Calculated properties

three-step thermal ALD of Ir on Ir(211) (CpIr(ethylene)2 → O$_{3}$ → H$_{2}$), doses: 10 Pa for 2 s then 100 Pa for 10 s then 100 Pa for 10 s, with 5 s purges | a mean-field microkinetic model on optB88-vdW//rev-vdW-DF2 (worse than guessing on published processes) (remark: this model missed its lab check; every site acts as a step edge in the model; the precursor already loosens a ligand as it lands; the model has no sink for the precursor's carbon, so any that stays limits growth; self-limited growth; not yet steady) | net Ir gain per ALD cycle at a substrate temperature of 100 °C 2.9 atoms/nm²